DFT results

Formula  System  Method  Remark  Result
amorphous SiO2 surface with an OH density of 4.1 nm⁻²  reaction O-H* + MoCl5 → O-MoCl4* + HCl at a full inhibitor layer of 1,2,4-triazole (bound by triazole + OH* → C2H2N3* + H2O; 3.4 per nm²), 1.45 nm² periodic slab, gas held at 10 Pa  transition-state theory on optB88-vdW//r2SCAN+rVV10  not checked against measurements; one patch of a glass that a learned potential made; the slab has a lower form; with estimated vibrations  log10 of the rate constant of the reaction from the adsorbed state in s⁻¹ (400 °C) -11.6
bare Ru(0001) surface  reaction Hf(OtBu)4 → C16H35HfO4* + H* (by C-H scission; Hf(OtBu)4 = tetrakis(tert-butoxo)hafnium) at a full inhibitor layer of butylphosphonic acid (bound by BuPO3H2 → PC4H10O3* + ½ H2; 5.7 per nm²), 1.57 nm² periodic slab, gas held at 10 Pa  transition-state theory on rev-vdW-DF2//r2SCAN+rVV10  not checked against measurements; a surface atom is drawn up, over an unknown barrier; from a constrained structure, not a true saddle; its electronic state is in doubt; the reference layer relaxed to a lower form; with estimated vibrations  log10 of the rate constant of the reaction from the adsorbed state in s⁻¹ (250 °C) -76.1
amorphous HfO2 surface with an OH density of 6.7 nm⁻²  reaction [C2H3O2]* + Hf(MeCp)2Me(OMe) → Me* + [C2H3O2]Hf(MeCp)2(OMe)* (Hf(MeCp)2Me(OMe) = methoxo(methyl)bis(methylcyclopentadienyl)hafnium) at a full inhibitor layer of acetic acid (bound by AcOH + OH* → C2H3O2* + H2O; 6.7 per nm²), less one molecule per cell,, 1.19 nm² periodic slab, gas held at 10 Pa  transition-state theory on optB88-vdW//r2SCAN+rVV10  not checked against measurements; one patch of a glass that a learned potential made; with estimated vibrations  log10 of the rate constant of the reaction from the adsorbed state in s⁻¹ (250 °C) -6.2
(0001) surface of β-Si3N4 with 6.0 OH and 6.0 NH groups per square nanometre  reaction O-H* + HfCpCl3 → O-HfCl3* + CpH (HfCpCl3 = trichloro(cyclopentadienyl)hafnium), 1.50 nm² periodic slab, gas held at 10 Pa  transition-state theory on rev-vdW-DF2//r2SCAN+rVV10  this method missed its lab check on sticking probabilities; includes a surface proton's move; the slab has a lower form; with estimated vibrations  log10 of the rate constant of the reaction from the adsorbed state in s⁻¹ (250 °C) -1.6
amorphous Al2O3 surface with an OH density of 7.2 nm⁻²  reaction O-H* + Ru(tmm)(CO)3 → O-Ru(CO)3(tmm·H)* (Ru(tmm)(CO)3 = tricarbonyl(trimethylenemethane)ruthenium) at a full inhibitor layer of ethanol (bound by EtOH + OH* → C2H5O* + H2O; 5.4 per nm²), less one molecule per cell,, 1.11 nm² periodic slab, gas held at 10 Pa  transition-state theory on rev-vdW-DF2//r2SCAN+rVV10  not checked against measurements; one patch of a glass that a learned potential made; the slab has a lower form; with estimated vibrations  log10 of the rate constant of the reaction from the adsorbed state in s⁻¹ (250 °C) -14.4